Ba2Al3GaO8 (space group P1) was studied in HSE06 hybrid DFT (remark: doubtful: the cell and its end members may not have kept one structure), where its energy of mixing from BaAl2O4 and BaGa2O4 in the C2 structure equals 3.570 meV/atom.